DFT results

With hybrid DFT (HSE06), we obtain for LiTlZnSe2 (C2/m) a separation of the closest pair of atoms of 2.490 angstrom. With hybrid DFT (HSE06), we obtain for In2Al3PAs4 (#8) a separation of the closest pair of atoms of 2.380 angstrom. With DFT (r2SCAN), we obtain for Hf2Ti2N3 (#12) a separation of the closest pair of atoms of 2.068 angstrom. With DFT (PBEsol), we obtain for RhNi5Cu6 (#10) a separation of the closest pair of atoms of 2.440 angstrom. Calculations on PbCdOCl2 (#14) with hybrid DFT (HSE06) yield a separation of the closest pair of atoms of 2.220 angstrom. Calculations on LaY3S6 (P21/m) with hybrid DFT (HSE06) yield a separation of the closest pair of atoms of 2.655 angstrom. Calculations on Hf2Te (#12) with DFT (r2SCAN) yield a separation of the closest pair of atoms of 2.901 angstrom. Calculations on Au8Al (C2/m) with DFT (PBEsol) yield a separation of the closest pair of atoms of 2.788 angstrom. Calculations on Ta10W (#12) with DFT (r2SCAN) yield a separation of the closest pair of atoms of 2.798 angstrom. With DFT (PBEsol), we obtain for InSn3Bi (#11) a separation of the closest pair of atoms of 3.249 angstrom. With DFT (r2SCAN), we obtain for Sr2Cu2HfSe5 (#12) a separation of the closest pair of atoms of 2.412 angstrom. Calculations on RuPS (#14) with DFT (PBEsol) yield a separation of the closest pair of atoms of 2.238 angstrom. With DFT (r2SCAN), we obtain for Au2Ag8In (C2/m) a separation of the closest pair of atoms of 2.887 angstrom. Calculations on Mn2TiS4 (#8) with DFT (PBEsol) yield a separation of the closest pair of atoms of 2.214 angstrom. With hybrid DFT (HSE06), we obtain for MnCO3 (#13) (remark: not the ground state) a separation of the closest pair of atoms of 1.277 angstrom. Calculations on monoclinic CsSnCl3 (P21/c) with DFT (PBEsol) yield a separation of the closest pair of atoms of 2.517 angstrom. With DFT (r2SCAN), we obtain for SrAgO2 (#12) a separation of the closest pair of atoms of 2.052 angstrom. Calculations on BeHg4Te5 (Cm) with hybrid DFT (HSE06) yield a separation of the closest pair of atoms of 2.441 angstrom. Calculations on Sn5Se4 (#14) with DFT (PBEsol) yield a separation of the closest pair of atoms of 2.684 angstrom. With DFT (r2SCAN), we obtain for CoCu2Al (#12) a separation of the closest pair of atoms of 2.442 angstrom. With hybrid DFT (HSE06), we obtain for CdHg4S5 (#8) a separation of the closest pair of atoms of 2.549 angstrom. With hybrid DFT (HSE06), we obtain for Ca6S5 (#12) a separation of the closest pair of atoms of 2.841 angstrom. Calculations on Cd4HgS4Se (Cm) with hybrid DFT (HSE06) yield a separation of the closest pair of atoms of 2.545 angstrom. Calculations on Cd2ZnS2Te (#8) with hybrid DFT (HSE06) yield a separation of the closest pair of atoms of 2.343 angstrom.